DFT results

When Mg4NbPd5 (#123) is calculated with DFT-r2SCAN, the reflectance (450 nm) is 54 %, the reflectance (550 nm) is 65 %, the reflectance (633 nm) is 67 % and the reflectance (650 nm) is 67 %.

When NbI5Br (#8) is calculated with r2SCAN+rVV10, the field gradient Vzz (Nb) is -6.67 ×10²¹ V/m², the field gradient's asymmetry (Nb) is 0.78, the quadrupole coupling size (Nb) is 51.6 MHz, the highest NQR line (Nb) is 8.15 MHz, the field gradient Vzz (Br) is 22.7 ×10²¹ V/m² and the field gradient's asymmetry (Br) is 0.22.

When CuMn2Se4 (#227) is calculated with DFT-r2SCAN, the nearest neighbours (Cu–Se) is 2.38 Å and the nearest neighbours (Mn–Se) is 2.55 Å.

We ran DFT-r2SCAN on BaO3 (#41) and found that its electron mass (along b) is 1.2 m_e, its electron mass (along c) is 1.2 m_e and its electron mass (along a) is 2.0 m_e.

When Y4C (#164) is calculated with DFT-r2SCAN, the absorption of a small sphere in water (400 to 700 nm) is 17 μm²/μm³ and the absorption of a small sphere in water (700 to 1350 nm) is 6.3 μm²/μm³.

When C9H6FNO2 (P21/c) is calculated with r2SCAN+rVV10, the mean Bader basin volume (C) is 9.3 Å³, the mean Bader basin volume (H) is 4.9 Å³, the mean Bader basin volume (O) is 17.6 Å³, the mean Bader basin volume (N) is 13.7 Å³ and the mean Bader basin volume (F) is 15.8 Å³.

We ran r2SCAN+rVV10 on RbTaH2Cl8 (#2) and found that its quadrupole coupling size (Ta) is 245 MHz, its highest NQR line (Ta) is 47.6 MHz, its field gradient Vzz (H) is 2.17 ×10²¹ V/m², its field gradient's asymmetry (H) is 0.01, its quadrupole coupling size (H) is 0.150 MHz and its highest NQR line (H) is 0.113 MHz.

We ran DFT-r2SCAN on the 121Sb Mössbauer effect in CaAuSb (#186) and found that its isomer shift against InSb (Sb) is 1.26 mm/s, its quadrupole coupling (Sb) is 5.66 mm/s, its field gradient Vzz (Sb) is -12.9 ×10²¹ V/m² and its field gradient's asymmetry (Sb) is 0.00.

When C5H6N4O5 (#14) is calculated with r2SCAN+rVV10, the energy above hull is 531 meV/atom, the cohesive energy is 4.51 eV/atom and the density is 1.86 g/cm³.

We ran r2SCAN+rVV10 on Ba2HfSe3S (#71) and found that its shear modulus is 29.5 GPa, its Young's modulus is 75.6 GPa, its Poisson ratio is 0.28, its density is 5.78 g/cm³, its hydrostatic bulk modulus is 57.1 GPa and its universal anisotropy index is 0.74.

We ran DFT-r2SCAN on Cs3(AsF6)F (#127) and found that its nearest neighbours (As–F) is 1.89 Å and its nearest neighbours (Cs–F) is 2.98 Å.

We ran DFT-r2SCAN on Mg3Zn11 (#71) and found that its interband ε2 (3 eV) is 9.8 and its interband ε2 (5 eV) is 1.8.

When CaTi(PO4)2 (#12) is calculated with r2SCAN shifted to the HSE06 gap, the refractive index at long wavelengths is 1.81, the electronic permittivity is 3.27, the refractive index at 589 nm is 1.85, the birefringence at long wavelengths is 0.072, the birefringence at 589 nm is 0.080 and the Abbe number is 27.

When rubidium tetrabromoaurate(III) (#14) is calculated with r2SCAN+rVV10, the mean Bader charge (Rb) is 0.86 e, the mean Bader charge (Au) is 0.52 e and the mean Bader charge (Br) is -0.35 e.

When Ba2MoN3 (#2) is calculated with DFT-r2SCAN, the bulk modulus is 78 GPa.

We ran DFT-HSE06 on Cs2SnBr5F (#107) and found that its theoretical least direct gap is 2.82 eV, its theoretical band gap with spin-orbit coupling is 2.75 eV and its theoretical least direct gap with spin-orbit coupling is 2.75 eV.

We ran DFT-r2SCAN on Er4(Te4O10)(SO4)4 (P-1) and found that its hole mass (at 2° from the normal to the ab plane) is 4.2 m_e, its hole mass (at 4° from a) is 7.1 m_e and its hole mass (at 4° from the normal to the ac plane) is 16 m_e.

We ran DFT-r2SCAN on CoRhAs6 (#12) and found that its volume is 18.2 Å³ per atom.

When WBr3Cl (#2) is calculated with r2SCAN+U+rVV10, the nearest neighbours (W–Cl) is 2.44 Å and the nearest neighbours (W–Br) is 2.47 Å.

We ran DFT-r2SCAN on HfRuGa (#189) and found that its permittivity at 633 nm (ε1) is 5.2 and its permittivity at 633 nm (ε2) is 13.

When CaNiGe2 (#63) is calculated with DFT-r2SCAN, the bulk modulus is 85 GPa.

We ran DFT-r2SCAN on Mg3Ni2In4 (#12) and found that its elastic constant (C46) is 7.4 GPa.

We ran r2SCAN+U on FePaF6 (Immm) and found that its mean electron mass is 6.90 electron masses.

When RbLiCoBr4 (#11) is calculated with r2SCAN+U+rVV10, the hole mass (along b) is 0.61 m_e, the hole mass (at 4° from a) is 4.3 m_e and the hole mass (at 4° from the normal to the ab plane) is 20 m_e.

When NaLiUF6 (#102) is calculated with r2SCAN+U, the energy of formation is -3.56 eV per atom.

We ran r2SCAN+U on BaCoTe2O8 (#12) and found that its electron density of states mass is 0.53 m_e, its effective density of conduction states at 300 K is 9.8e+18 per cm³, its distance to the next conduction band of its spin is 1.19 eV, its hole mass is 31 m_e, its hole density of states mass is 19 m_e and its effective density of valence states at 300 K is 2.1e+21 per cm³.

When InV4Se8 (F-43m) is calculated with DFT-HSE06, the theoretical least direct gap is 1.19 eV.

We ran DFT-r2SCAN on Mg5CuZn4 (#123) and found that its bulk modulus is 61 GPa.

When SrRhCuZn (R3m) is calculated with DFT-r2SCAN, the colour CIELAB (L*) is 78, the colour CIELAB (a*) is -2, the colour CIELAB (b*) is 3 and the colour CIELAB (C*) is 4.

When Sr4BiAs2 (#122) is calculated with r2SCAN+rVV10, the electrons per atom (filled shells, As 4p) is 4.8 and the band centre from the Fermi level (filled shells, As 4p) is -1.00 eV.

We ran DFT-r2SCAN on La2V3Si4 (P21/c) and found that its nearest neighbours (V–Si) is 2.52 Å and its nearest neighbours (La–Si) is 2.95 Å.

When Pd8CuSi2 (C2/m) is calculated with DFT-r2SCAN, the interband ε2 (3 eV) is 10 and the interband ε2 (5 eV) is 5.3.